First-principles data

Formula & Space group & Method & Sn5Ge11–Si5Ge11 mixing energy (Pm endmembers as reference) [meV/atom] \\
\hline
Sn2Si3Ge11 & Pm & r2SCAN+rVV10 & 24.15 \\